tantalum digermanide (I4/mmm, #139) by DFT-r2SCAN → ΔE_f -0.1 eV atom⁻¹